Calculated properties

amorphous InGaZnO4 cooled from the melt at 270 K/ps, O atom (bonded to 1 In, 1 Ga and 1 Zn; 3.97 Å from the defect) at interstitial H (charge -1; as a hydroxyl; nearest metals Zn at 2.6 Å, In at 2.7 Å, In at 2.7 Å, In at 2.7 Å and In at 2.9 Å) / HSE06 on r2SCAN geometries (remark: such values missed their lab check; a learned potential made the glass; it may ionize in a larger cell; metals trap two of the electrons, and in HSE06 such forms are almost never as stable as charge +1) / quadrupole coupling C_Q of ¹⁷O: -5.23 MHz